DFT results

| crystal | symmetry | case | functional | result |
|---|---|---|---|---|
| TiNb2CN2 (110) | I4/mmm | film 4.3 angstroms in thickness | DFT-r2SCAN | work function 2.98 eV |
| K2NaLiTe2 | P-4m2 | Na(Li)⁰, simulation box of 48 atoms | DFT-HSE06 | calculated widest gap near the Fermi level 3.035 eV; calculated gap between filled and empty levels 3.035 eV |